Calculated properties

Q: What does DFT (PBEsol) give for MgNi2Al in P4/mmm?
A: The formation energy is -0.42 eV per atom.

Task: estimate the DFT (PBEsol) result for HLiPr2Se3 in No. 71.
Answer: formation energy -1.41 eV per atom

Q: What does DFT (r2SCAN) give for IrTi2 in No. 139?
A: The formation energy is -0.79 eV per atom.

Task: estimate the optB86b-vdW result for AgInO8Te2 in No. 12 (remark: doubtful: it includes the strain energy of another functional's geometry).
Answer: formation energy -0.90 eV per atom

Task: estimate the hybrid DFT (HSE06) result for Ag2Au3La2Pd4Pt in No. 6.
Answer: formation energy -0.72 eV per atom

Task: estimate the DFT (r2SCAN) result for ordered Ga0.8Al0.2Sb0.2As0.8 in No. 160.
Answer: formation energy -0.42 eV per atom

Task: estimate the r²SCAN+D3(BJ) result for AgGa2Pd2Sc in No. 164.
Answer: formation energy -0.64 eV per atom

Task: estimate the hybrid DFT (HSE06) result for La2Bi in I4/mmm.
Answer: formation energy -0.92 eV per atom

Task: estimate the DFT (PBEsol) result for MoNbP3Ta in No. 146.
Answer: formation energy -0.95 eV per atom

Task: estimate the MACE-MPA-0 (machine-learned potential) result for BiInTe2 in No. 12.
Answer: formation energy -0.18 eV per atom

Task: estimate the DFT (PBEsol) result for AsCu2Te in No. 187.
Answer: formation energy 0.04 eV per atom

Q: What does DFT (PBEsol) give for Sc3Bi2 in R-3m?
A: The formation energy is -0.51 eV per atom.

Task: estimate the DFT (PBEsol) result for CuHfTa in No. 129.
Answer: formation energy -0.08 eV per atom

Task: estimate the r²SCAN+rVV10 result for CrMn2Si in No. 225 (remark: doubtful: it includes the strain energy of another functional's geometry).
Answer: formation energy -0.14 eV per atom

Q: What does DFT (PBEsol) give for AlBaGaSe4 in No. 125?
A: The formation energy is -1.19 eV per atom.

Q: What does PET-OMat-S (machine-learned potential) give for ordered BeSiP0.5Sb1.5 in No. 5?
A: The formation energy is -0.01 eV per atom.